Computed values

compound	symmetry	case	method	nearest-neighbour Ce–O distance, charge state +1 [angstrom]	Ce displacement from the ideal lattice site, charge state +1 [angstrom]	nearest-neighbour Ce–O distance, charge state 0 [angstrom]	Ce displacement from the ideal lattice site, charge state 0 [angstrom]
IGZO	R3m	point defect Ce_In	HSE06	2.24	0.09	2.35	0.04